Calculated properties

DFT (r2SCAN) predicts that monoclinic Al3Au8Sr3 (C2/m) has a calculated SOC-corrected band gap of 0.00 eV. DFT (r2SCAN) gives Ce2Cu2Cd (C2/m) a ⟨q_Bader⟩(Ce) of 1.27 e, a ⟨q_Bader⟩(Cu) of -0.83 e and a ⟨q_Bader⟩(Cd) of -0.88 e. r2SCAN+U shifted to the HSE06 gap predicts that trigonal MoPbNaF6 (P-31c) has an ordinary index no at 589 nm (E ⊥ c) of 1.66 and a refractive index for 589 nm light polarised parallel to the c-axis of 1.65. r2SCAN+rVV10 predicts that triclinic C14H10BrN3O3S (P-1) has a C 2p orbital occupancy per atom of 2.7, a mean energy of the filled carbon 2p states measured from the valence band edge of -5.27 eV, a H 1s orbital occupancy per atom of 0.6, a mean energy of the filled hydrogen 1s states measured from the valence band edge of -6.52 eV, an O 2p orbital occupancy per atom of 4.4 and a mean energy of the filled oxygen 2p states measured from the valence band edge of -3.96 eV. DFT (r2SCAN) gives orthorhombic AgCs2F4 (Cmce) an elastic tensor component C11 of 63.1 GPa, an elastic tensor component C12 of 20.7 GPa, an elastic tensor component C13 of 20.7 GPa, an elastic tensor component C22 of 44.9 GPa, an elastic tensor component C23 of 21.9 GPa and an elastic tensor component C33 of 44.9 GPa. DFT (r2SCAN) predicts that orthorhombic Ti4Bi4CaO15 has a bulk/shear modulus ratio of 1.58, a compressional wave velocity of 4.88 km s⁻¹, a vt of 2.86 km s⁻¹, an average elastic wave velocity vm of 3.17 km s⁻¹, a characteristic Debye temperature Θ of 406 K and a lower limit of lattice thermal conductivity of 1.1 W/m·K. r2SCAN+U gives monoclinic MnNiLa2O6 (C2/m) a dE_g/dP of 9.5 meV/GPa, a calculated band gap volume deformation potential of -1.68 eV, a calculated change in the smallest direct energy gap per unit volumetric strain of -2.06 eV, a d(log moment)/d(log volume) of 0.22 and a K of 177 GPa. DFT (r2SCAN) gives hexagonal GaCa6N5 (P63/mcm) an abs(CQ) for Ga of 92.5 MHz and a highest nuclear quadrupole resonance frequency of gallium of 46.2 MHz. DFT (r2SCAN) gives CsCl-type CoSc a net magnetic moment μ of 0.00 μB/atom. DFT (r2SCAN) predicts that hexagonal Cu3Ni (P-6m2) has a reflectance at 450 nm of 60 %, a reflectance at 550 nm of 66 %, a reflectance at 633 nm of 68 % and a reflectance at 650 nm of 69 %. r2SCAN + SOC gives orthorhombic N2H8S2O5 (Pnma) an energy separation of the spin-split valence bands of 0.00 meV, a spin-splitting parameter α of the valence band of 0.00 eV Å, a conduction-band spin splitting of 0.00 meV and a spin-splitting coefficient αCB of 0.00 eV Å. r2SCAN+rVV10 gives trigonal TcLiNaBr6 (P-31c) a shortest Tc–Br bond length of 2.52 Å, a shortest Li–Br bond length of 2.67 Å and a shortest Na–Br bond length of 2.92 Å.